DFT results

Crystal	Case	Method	Remark	Result
multilayer WS2 (layers: 5, stacking: AbA CaC AcA CbC BcB)	stacking notation starts at the bottom, capitals mark anions	rev-vdW-DF2	not checked against measurements	mean electrostatic potential at the atomic positions in layer 2 referenced to that in layer 1 (bottom layer counted first) 68.3 mV; mean electrostatic potential at the atomic positions in layer 3 referenced to that in layer 2 (bottom layer counted first) 0.1 mV; mean electrostatic potential at the atomic positions in layer 4 referenced to that in layer 3 (bottom layer counted first) -60.8 mV; mean electrostatic potential at the atomic positions in layer 5 referenced to that in layer 4 (bottom layer counted first) -8.9 mV
4-layer stack of BN in Ab Bc Ca Ac stacking	stacking notation starts at the bottom, capitals mark anions	rev-vdW-DF2 with spin-orbit coupling	not checked against measurements	mean electrostatic potential at the atomic positions in layer 2 referenced to that in layer 1 (bottom layer counted first) 162.7 mV; mean electrostatic potential at the atomic positions in layer 3 referenced to that in layer 2 (bottom layer counted first) 139.2 mV; mean electrostatic potential at the atomic positions in layer 4 referenced to that in layer 3 (bottom layer counted first) -24.0 mV
5-layer stack of WSe2 in AbA CaC AbA BcB CaC stacking	stacking notation starts at the bottom, capitals mark anions	DFT-LDA	not checked against measurements	mean electrostatic potential at the atomic positions in layer 2 referenced to that in layer 1 (bottom layer counted first) 76.0 mV; mean electrostatic potential at the atomic positions in layer 3 referenced to that in layer 2 (bottom layer counted first) -63.7 mV; mean electrostatic potential at the atomic positions in layer 4 referenced to that in layer 3 (bottom layer counted first) -65.5 mV; mean electrostatic potential at the atomic positions in layer 5 referenced to that in layer 4 (bottom layer counted first) -78.1 mV
a 3-layer stack of α-In2Se3 (fourfold side down) in AbBcA BcCaB CaAbC stacking	sites lettered from the bottom, anions in capitals	DFT-LDA	not checked against measurements; rough, as the gap is nearly or fully closed	mean electrostatic potential at the atomic positions in layer 2 referenced to that in layer 1 (bottom layer counted first) -701.0 mV; mean electrostatic potential at the atomic positions in layer 3 referenced to that in layer 2 (bottom layer counted first) -670.2 mV